{"formula": "zinc blende boron phosphide", "case": "Si_P defect, defect charge -1, conc. 1E20 cm-3, temp. 300 K, relaxation-time approx., w/o free-carrier scattering", "xc": "r2SCAN + T-matrix and Boltzmann transport", "remark": "this method missed its lab check on dopants that give free carriers; the change in the bonds probably reaches beyond the atoms calculated", "frequency below which phonons contribute 50% of κL [THz]": 5.3, "phonon mean-free-path threshold below which 50% of heat conduction occurs [nm]": 620}
{"formula": "near-interface Ga dangling bond with three N back-bonds at Si3N4 on both polar faces of Al0.25Ga0.75N", "case": "0.6 Å into the Al0.25Ga0.75N from interface 1, the metal face, (0001), of Al0.25Ga0.75N against Si3N4, total charge 0, reaction: Ga• + H2O → Ga-OH + H", "xc": "LC-ωPBE", "remark": "one path at one site in one model; the bonds that change differ from those named; a higher saddle may be missing; not checked against measurements", "ΔETS vs. DB⁰ + H2O(g) [eV]": 0.73}
{"formula": "Si(111) with a full monolayer of atomic H in atop positions", "case": "ordered monolayer of the alkyne C6H10 (Si-H* + R-C≡CH → Si-CH=CHR*, R = butyl)", "xc": "r2SCAN+rVV10 on rev-vdW-DF2 geometries", "remark": "this kind of calculation missed its lab check", "grafting density σ with minimum energy per molecule (σ = 3.13, 3.91 or 5.21) [molecules/nm²]": 3.91}
{"formula": "elementary step Al(CH3)3Br* + TiBr3* → Al(CH3)2Br* + Ti(CH3)Br3* on the Al-terminated (110) surface of γ-TiAl", "xc": "rev-vdW-DF2", "remark": "this method missed its lab check; the barrier may be too low, as DFT didn't follow the whole path; only an estimate, as no saddle converged", "barrier height from the separately adsorbed reactants [eV]": 0.04}
{"formula": "aluminum nitride", "sg": "P63mc", "case": "vacancy on the N sublattice near the core of the pure-screw threading dislocation with b = [0001], screw dislocation, b = [0001], line parallel to b, lowest-energy core configuration found, 1 defect per 10.0 Å of dislocation length", "xc": "r2SCAN", "remark": "not checked against measurements", "(-1/-2) transition level above the bulk valence band maximum for the defect in bulk material [eV]": 4.64}
{"formula": "one Au atom on free-standing graphene with a six-atom hole (one ring) whose 6 rim atoms are replaced by N", "case": "where it lands, in a periodic sheet of 66 atoms", "xc": "r2SCAN+rVV10", "work function on the side with the atom [eV]": 4.05}
{"formula": "OH-terminated α-cristobalite SiO2(101), 4.9 single SiOH/nm²", "case": "reaction O-SiH(NMe2)2* + OH → O-Si(NMe2)2(OH)* + H (ligand's substitution by a radical; following O-H* + SiH(NMe2)3 → O-SiH(NMe2)2* + HNMe2; the grafted Si is bonded to one O of the surface), surface cell area 1.63 nm²", "xc": "RPBE//r2SCAN+rVV10", "remark": "not checked against measurements; a higher saddle may lie on the way; depends on whether the radical takes a hydrogen bond", "ETS − E(separated reactants) [eV]": -1.20, "reverse barrier from the adsorbed products [eV]": 0.02, "energetic span of the reaction path, desorption included (largest rise from any state to a later one) [eV]": 0.03}
{"formula": "clean (001) surface of monoclinic WO3", "case": "ordered monolayer of the amine C4H11N (R-NH2 → RNH2*, R = butyl), 1-molecule cell, 1.84 molecules/nm²", "xc": "r2SCAN+rVV10 on rev-vdW-DF2 geometries", "remark": "not checked against measurements", "SAM formation energy per molecule vs the unfunctionalized surface and gas-phase precursor (negative if exothermic) [eV]": -1.92}
{"formula": "gas-phase reaction GaMe2(NHtBu) → GaMe2(NH2) + Me2C=CH2", "xc": "ωB97M-V//PBE0-D3(BJ)", "remark": "not checked against measurements", "298 K reaction enthalpy [kJ/mol]": 59.3, "ΔG_rxn at 298 K and 1 bar [kJ/mol]": 3, "ΔG_rxn at 500 K and 1 bar [kJ/mol]": -36, "ΔG_rxn at 700 K and 1 bar [kJ/mol]": -75}
{"formula": "V_O in a-In-Ga-Zn-O (In:Ga:Zn = 3:2:1)", "case": "174-atom supercell, sample 2, EF at the CBM, referenced to ½O2", "xc": "HSE06 (relaxed in HSE06)", "remark": "a learned potential made the glass; not checked against measurements", "formation energy at the most stable site in charge state 0 [eV]": 1.52}
{"formula": "bixbyite indium(III) oxide", "sg": "Ia-3", "case": "O_i–O_i, charge +1, spin 1/2, about C1 symmetry, nucleus: In with 6 O at 2.09 to 2.23 Å, 2.2 Å from the atom with the most spin", "xc": "PBEsol on HSE06 geometries", "indium-115 quadrupole coupling constant eQV_zz/h [MHz]": 202, "∫(ρ↑ − ρ↓) dV over the atom's Voronoi cell [electrons]": -0.002}
{"formula": "Li2Ni12P7", "sg": "P-6", "case": "r2SCAN-optimized geometry", "xc": "LAK", "areal ballistic conductance for transport normal to the (0001) plane [×10¹⁵ S/m²]": 0.540, "areal ballistic conductance for transport normal to the (10-10) plane [×10¹⁵ S/m²]": 0.332, "areal ballistic conductance for transport normal to the (11-20) plane [×10¹⁵ S/m²]": 0.332, "areal ballistic conductance for transport normal to the (10-11) plane [×10¹⁵ S/m²]": 0.505}
{"formula": "Mo_3 cluster on hydroxylated α-Al2O3(0001) with 15.3 bridging OH groups per nm²", "case": "lowest-energy geometry found, no chemical reaction with the support", "xc": "PBEsol", "remark": "the same calculation in r2SCAN+rVV10 missed its lab check; rests on an intact structure that is metastable against reacting with the surface", "Eb = [n E_adatom/slab − E_cluster/slab − (n − 1) E_slab]/n [eV]": 2.76, "E_detach (one atom to an isolated adatom) [eV]": 3.31}
{"formula": "wurtzite ZnO", "sg": "P63mc", "case": "Sn on Zn's site next to a vacancy of O, charge +2, atom: Zn with 3 O at 1.90 to 1.92 Å, 2.2 Å from the defect", "xc": "r2SCAN ΔSCF", "remark": "such values missed their lab check, which had only other elements", "binding-energy shift of the Zn 2p photoemission peak from its position in the defect-free material [eV]": 1.44, "initial-state term of ΔEB(Zn 2p) (defective minus perfect crystal) [eV]": 1.81, "screening contribution to the Zn 2p binding-energy shift with respect to the pristine crystal [eV]": -0.37}
{"formula": "the reaction ScCp3(g) + 63/5 Al(CH3)2Cl(g) → Al3Sc(s) + 33/10 AlCp(g) + 63/10 Al(CH3)Cl2(g) + 3/2 H2(g) + 87/5 CH3(g)", "xc": "r2SCAN+rVV10//rev-vdW-DF2", "remark": "this method missed its lab check, putting depositions too far uphill", "ΔEel for the reaction [eV]": 35.17, "reaction free energy at 200 °C with each gas at 1 bar [eV]": 24.29, "reaction free energy at 300 °C with each gas at 1 bar [eV]": 22.42, "reaction free energy at 400 °C with each gas at 1 bar [eV]": 20.57}
{"formula": "diamond (carbon)", "case": "Ti_C defect, neutral charge state", "xc": "PBEsol (partly with r2SCAN force constants) + T-matrix and Boltzmann transport", "remark": "the same calculation in r2SCAN missed its lab check; from a small supercell, whose images affect the defect strongly", "defect concentration giving ΔκL/κL,0 = −10% at room temperature [cm^-3]": 1.3e+18, "defect concentration giving ΔκL/κL,0 = −50% at room temperature [cm^-3]": 1.9e+19}